First-principles data

acetylacetone (enol) adsorbed on hydroxylated monoclinic ZrO2(001), with 7.5 bridging OH per nm², associative (non-dissociative) adsorption at 0.93 nm⁻²
functional: r2SCAN+rVV10
remark: at best metastable, as a reacted form is lower in r2SCAN+rVV10
shortest bond from adsorbate O to surface Zr: 2.35 angstrom
shortest H···acceptor distance in an O-H···O hydrogen bond from the adsorbate: 1.53 angstrom
largest change in C–O bond distance upon adsorption: -0.011 angstrom
largest change in O–H bond distance upon adsorption: -0.010 angstrom